Within LDA, a (111)-oriented SrTiO3/LaAlO3 perovskite superlattice (3/1 cation-plane stacking, zero stress, P1 symmetry, pseudocubic a ≤ b ≤ c) (remark: the same calculation in r2SCAN+rVV10 missed its lab check; the cell is polar, so this may be a frozen ferroelectric's response; omits the quantum motion that keeps real SrTiO3 non-polar) is found to have a wavenumber of the soft transverse optical phonon polarised along a of 159 1/cm, a frequency of the b-polarised soft phonon of 37 1/cm, a soft phonon frequency for polarization along c of 176 1/cm, a fraction of the a-axis ionic permittivity due to the soft mode of 0.26, a b-axis soft-mode contribution normalized to the b-axis ionic dielectric constant of 0.16 and a soft-mode fraction of the ionic dielectric constant along c of 0.32.
The reaction O-[C5H13O2Si]* + MoCl5 → O-MoCl4* + [C5H13O2Si]Cl at a full inhibitor layer of trimethoxy(propyl)silane (bound by Si(nPr)(OMe)3 + H* → SiC5H13O2* + CH4O; 2.0 per nm²) on amorphous TiO2 surface bearing 4.1 OH groups per nm² (1.46 nm² surface unit cell) was studied in r²SCAN+rVV10 (remark: an unconfirmed saddle; one patch of a glass that a learned potential made), where its q_Bader of the reacting O atom at the transition state equals -1.26 e, its q_Bader of the reacting Si atom at the transition state equals 3.10 e, its q_Bader of the reacting Mo atom at the transition state equals 2.21 e and its q_Bader of the reacting Cl atom at the transition state equals -0.61 e.
the gas-phase dissociative ionization e⁻ + c-C3F6O → C3F5O⁺ (SMILES FC(F)(F)[C]1OC1(F)F) (rearranged) + F + 2 e⁻ (parent molecule: hexafluoropropylene oxide) was studied in CCSD(T)//ωB97X-D3(BJ), where its thermochemical reaction threshold ΔE(0 K) equals 13.40 eV.
free-standing SnO monolayer with Zn at the Sn site was studied in dielectric-dependent range-separated hybrid r²SCAN (remark: such values missed their lab check), where its (0/-) defect level above the top of the valence band equals 4.14 eV, its (0/-) defect level below the bottom of the conduction band equals 1.48 eV and its (0/-1) charge transition level relative to the vacuum level equals -2.91 eV.
Cd on Ge's site in α-GeTe in R3m (with the pure elements as reservoirs) was studied in r²SCAN+rVV10 with HSE06 band edges (remark: not checked against measurements), where its defect formation energy with EF halfway between the VBM and CBM equals -0.60 eV and its most stable charge state with the Fermi level at midgap equals 0.00 e.
the gas-phase dissociative ionization e⁻ + AlH(NMe2)2 → AlH(NMe2)⁺ + NMe2 + 2 e⁻ was studied in PBE0-D3(BJ)//ωB97X-D3(BJ) (remark: not checked against measurements), where its thermochemical reaction threshold ΔE(0 K) equals 10.45 eV.
the breaking of the In-Sb bond in a cluster model of InSb, InCl2(H2O)-SbH2, on reaction with OH⁻ in the aqueous phase (3 additional explicit water molecules, 1 M etchant, hydrolysis) was studied in ωB97M-V/SMD//B3LYP-D4 (remark: this method missed its lab check; the metal has fewer neighbors than in many solids, so may react far more easily than its film; the metal may hold too few waters; ωB97M-V's barriers on metals are below measured ones), where its electronic part (gas phase) of the Gibbs activation barrier at 25 °C equals 120.1 kJ/mol, its continuum solvation contribution to the Gibbs energy of activation at 25 °C equals 14.5 kJ/mol, its zero-point energy contribution to the Gibbs free energy of activation at 25 °C equals -14.2 kJ/mol, its thermal enthalpy contribution to the Gibbs free energy of activation at 25 °C equals -2.8 kJ/mol and its −TΔS‡ at 25 °C equals 3.9 kJ/mol.
the reaction OH* → H* + O* on Al-terminated Al3Ti(110) was studied in harmonic transition-state theory on optB88-vdW//rev-vdW-DF2 (remark: the same calculation in rev-vdW-DF2 missed its lab check on barriers), where its log10 of the forward rate coefficient in s⁻¹ at 200 °C equals 8.5, its log10 of the forward rate coefficient in s⁻¹ at 300 °C equals 9.3, its log10 of the forward rate coefficient in s⁻¹ at 400 °C equals 9.8 and its log10 kb (s⁻¹ per site, unit coverages) at 300 °C equals 1.7.